Calculations on K2LaIrO6 in Fm-3m with DFT-r2SCAN yield an atomic volume of 15.4 Å^3/atom.